Computed values

Crystal & Symmetry & Case & Method & Ground-state q$_{Bader}$(Li) [e] \\
\hline
wurtzite gallium nitride & P6$_{3}$mc & lithium-for-gallium substitution neighboring a sulfur-for-nitrogen substitution, charge -1, atom: Li with 3 N at 1.96 to 1.97 Å and 1 S at 2.22 Å, part of the defect & r²SCAN & 0.82 \\